Simulation summary

Zr2Ni2Cu (C2/c, monoclinic) by HISS => theoretical energy band gap 0.00 eV
Cr5Ir (P4/mmm, tetragonal) by MACE-MPA-0 (machine-learned potential) => mean atomic volume 12.4 Å3/atom
Tl2NiCl5 (I4mm, tetragonal) by PBEsol+DMFT => maximum PM-phase persistent d-shell moment 1.023 Bohr magnetons, maximum short-time (τ = 0) d-shell moment 1.386 Bohr magnetons
K4TlInCl6 (C2/m, monoclinic), (010) plane strained biaxially by +1.5% by HSE06+BSE => binding energy of the first direct exciton 1.059 eV, photon energy of the first optically allowed exciton resonance 3.306 eV, index of refraction at 589 nm (excitons included) 2.031
KIrO2 (P-3m1, trigonal) by GAM => E_f -0.59 eV/atom
HgZn4SeTe4 (Cm, monoclinic), at p = 3 GPa by DFT-PBEsol => CBM effective mass 0.07 mₑ
Ta5W3 (P4/mmm), -0.8% uniaxial strain along [001] by PET-OMAD-S (machine-learned potential) => strain energy per atom 0.530 meV per atom, uniaxial tensile stress (negative in compression) -1.238 GPa
ordered Sn0.75Ge0.25O2 (Pmmm, orthorhombic), (010) plane strained biaxially by -0.5% by DFT-r2SCAN => mean atomic volume 11.4 Å3/atom
SbCl5 (P21/c), at 4 GPa by PET-MAD-S 1.6+D3(BJ) (machine-learned potential) (remark: without LO-TO splitting) => highest phonon wavenumber at q = 0 (without LO–TO splitting) 409 cm⁻¹
LaSO (Cmce, orthorhombic) by TASK => onset energy of strong light absorption (abs. coeff. 10/μm) 4.306 eV, power reflection coefficient at 589 nm 14.74 %, optical constant n at 589 nm 2.246, k at 589 nm 0.000, optical constant n at 193 nm 2.256, k at 193 nm 0.766
L10 TiRh, uniaxial strain ∥ [001]: -1.5% by TM => avg. Fermi velocity vF 3.405 10⁵ m/s, strain energy per atom 0.856 meV per atom, uniaxial tensile stress (negative in compression) -1.383 GPa
InCoF6 (R-3, rhombohedral) by PBEsol+SOC (remark: doubtful: the average over energy may be far from the value at the Fermi level itself, and can even change the other way) => N(E) within ~0.2 eV of EF 0.771 states/eV per atom
RuCo2NiGe2 (P3m1, trigonal) by DFT (LDA) => mean atomic volume 11.5 Å3/atom
MnB4 (Pnnm, orthorhombic) by DFT-r2SCAN => N(E) within ~0.2 eV of EF 0.112 states/eV per atom, degree of spin polarisation around EF -20.35 %, largest single-site spin moment (m_max) 0.708 Bohr magnetons
Ti3NbCoAl5 (P4mm, tetragonal), uniaxial strain ∥ [001]: -2% by DFT-PBEsol => mean atomic volume 14.9 Å3/atom
Mg4Sn4Te3SSe4 (P1, triclinic) by DFT-r2SCAN => E_f -0.76 eV/atom